{"formula": "film of half-Heusler TaRuSb(110) on monoclinic HfSe3(001)", "xc": "r2SCAN+rVV10", "work of separation [J/m²]": 1.29, "shortest distance across [Å]": 2.55, "interface dipole [eV]": -0.346}
{"formula": "film of fcc Pt(110) on cubic ZnS(110)", "xc": "r2SCAN+rVV10", "remark": "this method failed a lab check: work of separation", "work of separation [J/m²]": 1.92}
{"formula": "Fm-3m Li2O(111) on Fd-3m Ge(100)", "xc": "r2SCAN+rVV10", "work of separation [J/m²]": 0.525, "shortest distance across [Å]": 1.85, "interface dipole [eV]": -2.15}
{"formula": "film of AlB2-type YSi2(10-11) on hexagonal Ta5N6(10-10)", "xc": "r2SCAN+rVV10", "work of separation [J/m²]": 2.85, "shortest distance across [Å]": 2.45, "contact potential [eV]": 0.0965}
{"formula": "Fm-3m LuN(100) on P42/mnm MgSb2O6(100)", "xc": "r2SCAN+rVV10", "work of separation [J/m²]": 1.26, "shortest distance across [Å]": 2.12, "interface dipole [eV]": -3.76}
{"formula": "film of tetragonal CrO2(100) on chalcopyrite AgAlTe2(110)", "xc": "r2SCAN+rVV10", "remark": "this method failed a lab check: work of separation", "work of separation [J/m²]": 0.993}
{"formula": "film of cubic CsPbCl3(110) on cubic InP(110)", "xc": "r2SCAN+rVV10", "work of separation [J/m²]": 0.455, "shortest distance across [Å]": 2.54, "interface dipole [eV]": -0.602}
{"formula": "film of cubic AgBr(100) on cubic BaZrO3(100), lattice match 3", "xc": "r2SCAN+rVV10", "work of separation [J/m²]": 0.667, "shortest distance across [Å]": 2.17, "interface dipole [eV]": 2.24}
{"formula": "film of β-Mo2N(100) on C49 ZrSi2(010)", "xc": "r2SCAN+rVV10", "work of separation [J/m²]": 3.58, "shortest distance across [Å]": 1.74, "contact potential [eV]": -1.44}
{"formula": "film of cubic AlP(110) on cubic RuS2(100)", "xc": "r2SCAN+rVV10", "work of separation [J/m²]": 1.27, "shortest distance across [Å]": 2.26, "interface dipole [eV]": 0.339}
{"formula": "film of hexagonal PtSb(10-11) on α-W(110)", "xc": "r2SCAN+rVV10", "work of separation [J/m²]": 3.40, "shortest distance across [Å]": 2.56, "contact potential [eV]": -0.381}
{"formula": "film of orthorhombic V6Si5(010) on hexagonal Ti(10-10)", "xc": "r2SCAN+rVV10", "work of separation [J/m²]": 4.78, "shortest distance across [Å]": 2.46, "contact potential [eV]": 0.868}